Computed values

r²SCAN+SOC gives Hg substituting for Ga (site 2 of 2) in In3Ga2P4As (Cm) (1 in 6) a calculated widest band gap in the vicinity of the Fermi level of 0.960 eV and a calculated HOMO-LUMO gap of 0.000 eV.

HSE06+D3(BJ) gives a Bi-for-Se substitution (Bi_Se) (site 2 of 3) in α-As2Se3 (1/24 substitution) a calculated widest band gap in the vicinity of the Fermi level of 1.010 eV, a calculated HOMO-LUMO gap of 1.010 eV, a total spin moment ms of the cell of 1 Bohr magnetons and a largest atomic spin magnetic moment of 0.333 Bohr magnetons. Experiment gives undoped As2Se3 (P21/c) a band gap of 2.1 eV (crystalline).